{"compound": "LiCaSb", "space_group": "Pnma, No. 62", "system": "temperature: 300", "method": "Boltzmann equation in the hybrid HSE06", "average lattice thermal conductivity at 300 K from the Boltzmann transport equation (HSE06) [W/(m·K)]": 3.69, "lattice thermal conductivity along the least conductive direction at 300 K (BTE, HSE06) [W/(m·K)]": 2.77, "κL anisotropy (max/min) at 300 K from the HSE06 phonon BTE": 1.53, "average phonon linewidth-to-frequency ratio at 300 K from the Boltzmann transport equation with HSE06 [%]": 1.76, "relative coherence contribution to the lattice thermal conductivity at 300 K (BTE, HSE06) [%]": 2.98}